DFT results

Crystal	Space group	Theory	Remark	Result	measured
ZnScCrO₄	Imma	r2SCAN+U	-	first-order pressure coefficient of the electronic gap 8.2 meV/GPa; calculated ∂Eg/∂(ln V) -1.45 eV; calculated V(∂Eg^dir/∂V) -1.52 eV; normalized volume derivative of the magnetic moment, (V/M)(dM/dV) 0.20; K 178 GPa	-
CoRhF₆	P1̄	r2SCAN+U	-	first-order pressure coefficient of the electronic gap -23.4 meV/GPa; calculated ∂Eg/∂(ln V) 0.84 eV; calculated V(∂Eg^dir/∂V) 1.12 eV; normalized volume derivative of the magnetic moment, (V/M)(dM/dV) 0.09; K 35.8 GPa	-
AgInTe₂	Pna2₁	r2SCAN+rVV10	-	first-order pressure coefficient of the electronic gap 51.7 meV/GPa; calculated ∂Eg/∂(ln V) -2.27 eV; calculated V(∂Eg^dir/∂V) -2.27 eV; K 44.0 GPa	AgInTe2 (chalcopyrite, I-42d): bulk modulus 29.6 GPa
C₈H₁₆HgMnN₁₂S₈	I4̄	r2SCAN+rVV10	-	first-order pressure coefficient of the electronic gap -21.2 meV/GPa; calculated ∂Eg/∂(ln V) 0.27 eV; calculated V(∂Eg^dir/∂V) 0.23 eV; normalized volume derivative of the magnetic moment, (V/M)(dM/dV) 0.03; K 12.5 GPa	-
BaCaSe₂	R3̄m	r2SCAN+rVV10	-	first-order pressure coefficient of the electronic gap -47.2 meV/GPa; calculated ∂Eg/∂(ln V) 2.18 eV; calculated V(∂Eg^dir/∂V) 1.89 eV; K 46.2 GPa	-
Cu₉Ti₂O₆(B₂O₅)₂(BO₃)₂	P1̄	r²SCAN	-	first-order pressure coefficient of the electronic gap 2.8 meV/GPa; calculated ∂Eg/∂(ln V) -0.10 eV; calculated V(∂Eg^dir/∂V) -0.11 eV; normalized volume derivative of the magnetic moment, (V/M)(dM/dV) -0.02; K 37.6 GPa	-
NdHo₃S₆	P2₁/m	r²SCAN	4f levels left out	first-order pressure coefficient of the electronic gap -37.2 meV/GPa; calculated ∂Eg/∂(ln V) 2.92 eV; calculated V(∂Eg^dir/∂V) 2.92 eV; K 78.5 GPa	-
KCoAu3(CN)6	P312	r²SCAN	-	first-order pressure coefficient of the electronic gap -66.8 meV/GPa; calculated ∂Eg/∂(ln V) 1.20 eV; calculated V(∂Eg^dir/∂V) 0.73 eV; normalized volume derivative of the magnetic moment, (V/M)(dM/dV) -0.01; K 17.9 GPa	-
Ag5ScF8	I-4	r²SCAN	-	first-order pressure coefficient of the electronic gap -4.2 meV/GPa; calculated ∂Eg/∂(ln V) 0.34 eV; calculated V(∂Eg^dir/∂V) 0.47 eV; K 81.4 GPa	-
Sr₂Cr₂OSe₂F₂	I4/mmm	r²SCAN	-	first-order pressure coefficient of the electronic gap -18.4 meV/GPa; calculated ∂Eg/∂(ln V) 1.27 eV; calculated V(∂Eg^dir/∂V) 1.31 eV; normalized volume derivative of the magnetic moment, (V/M)(dM/dV) 0.20; K 68.7 GPa	-
Ba2NiF6	P-3m1	r2SCAN+U	-	first-order pressure coefficient of the electronic gap 5.5 meV/GPa; calculated ∂Eg/∂(ln V) -0.44 eV; calculated V(∂Eg^dir/∂V) -0.42 eV; normalized volume derivative of the magnetic moment, (V/M)(dM/dV) -0.01; K 81.1 GPa	-
YInS₂	R3m	r2SCAN+rVV10	-	first-order pressure coefficient of the electronic gap -125 meV/GPa; calculated ∂Eg/∂(ln V) 5.51 eV; calculated V(∂Eg^dir/∂V) 5.12 eV; K 44.1 GPa	-
C₇H₄N₂F₂	P1̄	r2SCAN+rVV10	-	first-order pressure coefficient of the electronic gap -102 meV/GPa; calculated ∂Eg/∂(ln V) 1.29 eV; calculated V(∂Eg^dir/∂V) 1.33 eV; K 12.6 GPa	-
K₂NaAlF₆	Fm3̄m	r²SCAN	-	first-order pressure coefficient of the electronic gap 133 meV/GPa; calculated ∂Eg/∂(ln V) -7.21 eV; calculated V(∂Eg^dir/∂V) -7.21 eV; K 54.3 GPa	-
sodalite-type Sr₄Al₆WO₁₆	I4̄3m	r²SCAN	-	first-order pressure coefficient of the electronic gap 21.4 meV/GPa; calculated ∂Eg/∂(ln V) -1.83 eV; calculated V(∂Eg^dir/∂V) -1.83 eV; K 85.8 GPa	-
KMgSb	P4/nmm	r2SCAN+rVV10	-	first-order pressure coefficient of the electronic gap 14.0 meV/GPa; calculated ∂Eg/∂(ln V) -0.37 eV; calculated V(∂Eg^dir/∂V) -0.55 eV; K 26.6 GPa	-
Mg₂Be₃(PO₄)₃(OH)·6H₂O	P6₃	r²SCAN	-	first-order pressure coefficient of the electronic gap 117 meV/GPa; calculated ∂Eg/∂(ln V) -7.12 eV; calculated V(∂Eg^dir/∂V) -7.12 eV; K 61.0 GPa	-
Fr₂TlScF₆	Fm3̄m	r²SCAN	-	first-order pressure coefficient of the electronic gap -54.0 meV/GPa; calculated ∂Eg/∂(ln V) 2.06 eV; K 38.1 GPa	-
VN₃S₂Br₂	P1̄	r2SCAN+rVV10	-	first-order pressure coefficient of the electronic gap -84.5 meV/GPa; calculated ∂Eg/∂(ln V) 1.35 eV; calculated V(∂Eg^dir/∂V) 1.31 eV; K 16.0 GPa	-
K2MnP2S6	P21/c	r2SCAN+rVV10	-	first-order pressure coefficient of the electronic gap -122 meV/GPa; calculated ∂Eg/∂(ln V) 2.44 eV; calculated V(∂Eg^dir/∂V) 2.20 eV; normalized volume derivative of the magnetic moment, (V/M)(dM/dV) 0.02; K 19.9 GPa	-
Sr₂CaMoO₆	Pmmn	r²SCAN	-	first-order pressure coefficient of the electronic gap 19.1 meV/GPa; calculated ∂Eg/∂(ln V) -1.84 eV; calculated V(∂Eg^dir/∂V) -0.65 eV; K 96.6 GPa	-
Rb₃Os₂Br₉	P6₃/mmc	r2SCAN+rVV10	-	first-order pressure coefficient of the electronic gap -59.6 meV/GPa; calculated ∂Eg/∂(ln V) 1.10 eV; calculated V(∂Eg^dir/∂V) 0.63 eV; K 18.5 GPa	-
K₃Pr(PO₄)₂	P2₁/m	r²SCAN	4f levels left out	first-order pressure coefficient of the electronic gap 35.8 meV/GPa; calculated ∂Eg/∂(ln V) -1.99 eV; calculated V(∂Eg^dir/∂V) -1.96 eV; K 55.7 GPa	-
KMo₂O₂(PO₄)(P₂O₇)	C2/c	r2SCAN+U	-	first-order pressure coefficient of the electronic gap 31.6 meV/GPa; calculated ∂Eg/∂(ln V) -1.01 eV; calculated V(∂Eg^dir/∂V) -1.02 eV; normalized volume derivative of the magnetic moment, (V/M)(dM/dV) 0.09; K 31.8 GPa	-